First-principles data

With RPBE, we obtain for asymmetric coincidence-site-lattice GB in bcc Mo, Σ = 75, 52.2°, (3 -4 0)/(2 -11 10), with N interstitial (site ranked 133 of 147 by stability with a machine-learned interatomic potential (1 = most stable), 0.67 solute atoms/nm²) (remark: not checked against measurements) a segregation energy relative to the most stable bulk Mo site (negative = bound) of -0.06 eV.